Q: What does rMS-RPBEl give for omega-titanium (uniaxial strain ε = -0.5% along [0001])?
A: The ⟨vF⟩ is 2.073 10⁵ m/s, the E_strain is 0.475 meV per atom and the stress along the uniaxial loading direction (positive for tension) is -1.261 GPa.

Task: estimate the DFT-r2SCAN result for Fe4CoSe8 (C2/m).
Answer: density 6.453 g cm⁻³, mean NN distance 2.409 Å, a 11.01 Å, unit-cell edge length b 6.977 Å, unit-cell parameter c 8.102 Å and lattice parameter β (conventional cell) 130.9 degrees

Q: What does LAK give for C5H13Cl3N2Mn (P2_1) (remark: doubtful: it includes the strain energy of another functional's geometry)?
A: The heat of formation is -0.52 eV atom⁻¹.

Q: What does DFT-HSE06 give for CoPt3Cu4 (C2/m) (remark: doubtful: it includes the strain energy of another functional's geometry)?
A: The heat of formation is -0.21 eV atom⁻¹.